First-principles data

Formula, Space group, Method, Remark, Energy of mixing from TaB2 and WB2 in the P6/mmm structure [meV/atom]
tantalum tungsten boride (TaW2B6), "R-3m, #166", DFT-HSE06, doubtful: it includes the strain energy of another functional's geometry, -22.79